HSE06 predicts that a Ge dangling bond (backed by two O and one Ge) with added NH2 near the interface of GeO2 on Ge(001) (model 2) (1.2 Å deep in a-GeO2, measured from interface 1) (remark: one site in one model; shallow levels aren't counted; a lower structure may be missing; its depth differs with its charge) has a charge state stable for all Fermi levels in the Ge band gap of 0.00 e.